orthorhombic ordered W0.2Mo0.8Ge2 [Fmmm, no. 69], arsenic substituting for germanium (next to 5 Ge, 2 Mo and 3 W), 1-in-30 replacement by r²SCAN+SOC => average DOS within approximately ±0.4 eV of the Fermi level 0.218 states/eV per atom